Computed values

crystal; symmetry; system; functional; remark; isotropic hyperfine coupling constant of ¹⁷⁷Hf [MHz]; axial hyperfine constant b of hafnium-177 with A∥ = a + 2b [MHz]
monoclinic HfO2; P21/c; Cu on Hf's site, charge +1, spin 1, about C1 symmetry, nucleus: Hf with 7 O at 2.06 to 2.17 Å, 4.44 Å from the atom with the most spin; DD-PBE0 on HSE06 geometries; "hardly checked against measurements for such a metal; a lower, rearranged state exists; the ground state is unsure; the isotropic part lacks core polarization"; -11.6; 0.33